The (101̄2) face of GaZr₄N₃ in No. 194 was studied in PBEsol, where its surface energy per unit area equals 2.14 J/m2.
Within r²SCANh, Bi₄Ge₃O₁₂ in No. 220 is found to have a net magnetization of 0.00 Bohr magnetons per atom.
The (10-2) surface of SrCaMgSi2O7 in P21 was studied in r2SCAN (remark: perhaps lowered by a distortion), where its surface energy per unit area equals 1.15 J/m2.
Hf₄Zr₃N₈ in No. 12 was studied in r2SCAN, where its bulk modulus equals 243 GPa.
Within r²SCAN+U, the (001) face of Sr₂MoO₄ in No. 64 is found to have a surface energy per unit area of 0.81 J/m2.
Within the study of doping limits (r²SCAN, against HSE06's band edges), calciotantite (CaTa₄O₁₁) is found to have an n-type Fermi-level pinning position below the conduction band edge of 0.28 eV and an E_pin(p-type) − E_VBM of 1.80 eV.
Within r2SCAN, the (321) surface of Ti6PtSb in Pm-3 is found to have a surface energy per unit area of 1.99 J/m2.
Within a learned potential (on structures that it relaxed and DFT didn't), CsDyO₂ in No. 194 (ion: O, by: vacancy, directions: 1) is found to have a MLIP migration energy for vacancy-mediated O diffusion along the most favorable pathway of 1.02 eV.
Within r2SCAN, BaIn₂O₄ in No. 62 is found to have a calculated density of 7.20 g/cc, an E_compound − E_competing phases of -18 meV atom⁻¹ and a cohesive energy of 4.77 eV/atom.
Within r2SCAN, the (001) face of wollastonite-type CaGeO₃ (remark: perhaps lowered by a distortion) is found to have a surface energy per unit area of 0.70 J/m2.
Within r²SCAN+rVV10, the (110) face of BaSrLuBiO₆ in No. 7 is found to have a surface energy per unit area of 1.42 J/m2.
Nb₂PdSe₆ in No. 12 was studied in PBEsol, where its mean atomic volume equals 21.6 Å^3/atom.